{"compound": "Al diffusion along the symmetric tilt grain boundary of hcp Ru with boundary plane (11-22) and tilt axis [1-100]", "method": "RPBE", "remark": "the same calculation in r2SCAN missed its lab check", "segregation energy from its most stable site in bulk Ru (negative if bound) [eV]": -0.29}